Simulation summary

Compound; Space group; Case; Functional; Remark; Result
diopside (CaMgSi2O6); C2/c, #15; N substitutional on O, crystallographic site 8f, atomic coordinates (0.15, 0.02, 0.0); r²SCAN with HSE06 band edges; -; "unpaired electrons (charge +3) 0.00; unpaired electrons (charge +2) 1; unpaired electrons (charge +1) 0.00; unpaired electrons (charge 0) 1; unpaired electrons (charge -1) 0.00"
Ba2ZnB6O12; P-1; (001) surface, ending in Zn over O, from the bulk band edges; r2SCAN; -; electron affinity 1.17 eV
InGa3N4; Cm; interstitial H, in the growth that favours it most; r²SCAN with HSE06 band edges; -; "formation energy with Fermi level at valence band top (charge +1) -0.05 eV; formation energy with Fermi level at valence band top (charge 0) 2.11 eV; formation energy with Fermi level at valence band top (charge -1) 4.82 eV"
corundum-type Mg4Ta2O9; P-3c1, #165; W substitutional on Ta; HSE06; further charges may be stable; "zero phonon line (hole capture at charge 0) 4.10 eV; relaxation energy (hole capture at charge 0) 1.23 eV; mean phonon energy (hole capture at charge 0) 84 meV; lower bound on the Huang Rhys factor (hole capture at charge 0) 14.6; classical barrier to nonradiative capture (hole capture at charge 0) 1.68 eV; emission peak if radiative (hole capture at charge 0) 2.87 eV"